Computed values

r2SCAN+rVV10//rev-vdW-DF2 gives SiBr3CH3 adsorbed on Si-terminated ZrSi2(021) (axes c < a < b) (remark: the same calculation in rev-vdW-DF2 missed its lab check on binding energies) a harmonic free energy of adsorption at 10 Pa and 200 °C of 0.78 eV, a harmonic free energy of adsorption at 10 Pa and 300 °C of 1.04 eV and a harmonic free energy of adsorption at 10 Pa and 400 °C of 1.29 eV.
RPBE gives a single W adatom on Pt(111) with a quarter monolayer of N (remark: not checked against measurements; the adatom is metastable, as it's lower once it enters or rearranges the surface; it may sink or react before it hops; the added element's arrangement is assumed) a lowest-barrier direction's hop activation energy of 1.155 eV.
ωB97X-D3(BJ) predicts that the reactant adduct in the vapor-phase ligand-exchange step ScH$_2$Cl + SiH$_4$ → ScH$_3$ + SiH$_3$Cl (spin multiplicity 1) has a length of the Sc–Cl bond that is cleaved in the reaction of 2.30 angstrom, a Mayer bond order of the reaction's scissile Sc–Cl bond of 1.01, a length of the Si–H bond that is cleaved in the reaction of 1.51 angstrom, a Mayer bond order of the reaction's scissile Si–H bond of 0.78, a Sc-H bond distance (bond that forms during the reaction) of 2.21 angstrom and a Mayer bond order (MBO) of the Sc–H bond created during the reaction of 0.17.
PBEsol on r2SCAN geometries gives substitutional Zn on the Ru site in amorphous Ru$_{80}$P$_{20}$ (mean across local environments, one per site) (remark: the same calculation in r2SCAN missed its lab check; a learned potential made the glass; sites were chosen for an easy hop of the host's atom) a ΔQ relative to Ru self-diffusion (ΔE$_m$ − E$_b$, vacancy mechanism, E$_b$ > 0 for attraction) of -0.94 eV.
GGA-PBEsol gives Pca21 HfO$_2$ with Se replacing 1.56% of the anions (fully relaxed Hf$_{32}$O$_{63}$Se supercell) an ε$_r$^S (static, mean) of 23.1, a static k value along the long a-axis at fixed strain of 20.7, a static dielectric constant along b at fixed strain of 25.5 and a static dielectric constant parallel to the polarization axis c at constant strain of 23.0.
r2SCAN on HSE06 geometries gives a defect pair of a substitutional Ge impurity at the Al site and H in an interstitial position ($\mathrm{Ge_{Al}}$–$\mathrm{H_{i}}$) in aluminum nitride (AlN) (charge +1, spin 1/2, about Cs symmetry, nucleus: N with 4 Al at 1.88 to 1.90 Å, 2.29 Å from the atom with the most spin, mean of 2 alike) (remark: this charge is never the stable one; in a test radical the isotropic part was over 25% off the all-electron value) an isotropic ¹⁴N hfcc of 10.5 MHz and a dipolar hyperfine coupling T of ¹⁴N (A∥ = A$_{iso}$ + 2T) of 3.75 MHz.
r²SCAN gives an In atom (bonded to 6 O; 3.94 Å from the defect) at interstitial H (charge +1; as a hydroxyl; nearest metals In at 2.7 Å, In at 2.7 Å, In at 2.7 Å, In at 3.2 Å and In at 3.8 Å) in a-In$_2$O$_3$ (remark: such values missed their lab check, which had only other elements; a learned potential made the glass; the structure isn't a minimum in HSE06) a ¹¹⁵In C_Q of 185 MHz and a η (EFG) of 0.59.
r2SCAN+rVV10//rev-vdW-DF2 gives adsorbed SiCl$_4$ on the Si-terminated CoSi$_2$(111) slab with a preadsorbed acac coverage of 3.4 nm⁻² (1.49 nm² cell, acac: acetylacetonate) (remark: the same calculation in rev-vdW-DF2 missed its lab check on clean surfaces; the surface itself rearranges; the layer rearranges into a lower form than its reference; the layer has a lower arrangement that the search missed; the clean surface's cell may differ in width) a weakening of adsorption relative to the clean surface (positive if weaker) of 0.05 eV.